glassy InGaZnO₄, O atom (bonded to 2 In, 1 Ga and 1 Zn at 1.88 to 2.17 Å), defect-free quenched configuration #1
functional: r²SCAN
remark: such values missed their lab check; a learned potential made the glass; the sign means little, as η is near 1
electric quadrupole coupling constant C_Q of the O-17 nucleus: -1.84 MHz
EFG tensor asymmetry: 0.98